Calculated properties

With r2SCAN meta-GGA, we obtain for Mn4ZnGaC2 (space group P-6m2) (remark: doubtful) a wavenumber of the lowest-lying optical phonon at the Brillouin zone centre (negative if imaginary) of 86.50 1/cm.

With DFT (PBEsol), we obtain for the (001) surface of NpB12 (space group Fm-3m) (7.4 Å film) (remark: doubtful) a largest local magnetic moment (spin contribution) of 2.530 μB.